DFT-HSE06 predicts that CuGaGeTe4 (space group I-4) has a computed band gap of 1.04 eV.
DFT-HSE06 predicts that As4Ge5P25 (space group P-1, triclinic) has a computed least direct gap of 0.84 eV and a computed band gap with spin-orbit coupling of 0.84 eV.
DFT-PBEsol predicts that the (100) surface of Be2PdRh (space group Fm-3m, cubic) has a surface energy of 2.62 J/m².
DFT-r2SCAN predicts that CHf2N3Zr2 (space group R-3m, rhombohedral) has a volume of 12.1 Å³ per atom.
DFT-r2SCAN gives Al2Co4MnSc (space group P4/mmm, tetragonal) a bulk modulus of 145 GPa.
r2SCAN+rVV10 gives AsInMg5 (space group P4/mmm, tetragonal) a width of the hyperbolic range of photon energy of 0.00 eV, a chroma C* of 2, a lightness L* of 84, a redness a* of 0.00, a yellowness b* of -2 and a least plasma energy over polarisations of 5.16 eV.
DFT-r2SCAN gives Co4Ge3In (space group R3, rhombohedral) a shear modulus of 70 GPa and a Young's modulus of 183 GPa.
Boltzmann equation in PET-MAD, on a structure that the potential relaxed and DFT didn't, with Hf's mass set to 47.9 gives HfMo3O8 (space group P3m1, trigonal) (temperature: 300, mass of: Hf, mass: 47.9) a share of the lattice thermal conductivity that is tunnelling between modes at 300 K by the Boltzmann equation in a learned potential, with one element's mass changed of 1.93 %, a share of the heat-carrying phonons' scattering that is by four-phonon collisions at 300 K by the Boltzmann equation in a learned potential, with one element's mass changed of 2.5 %, a free path beyond which half of the heat is carried at 300 K by the Boltzmann equation in a learned potential, with one element's mass changed of 65.5 nm, a lattice thermal conductivity along a at 300 K by the Boltzmann equation in a learned potential, with one element's mass changed of 16.05 W/(m K), a lattice thermal conductivity along b at 300 K by the Boltzmann equation in a learned potential, with one element's mass changed of 16.05 W/(m K) and a lattice thermal conductivity along c at 300 K by the Boltzmann equation in a learned potential, with one element's mass changed of 10.72 W/(m K).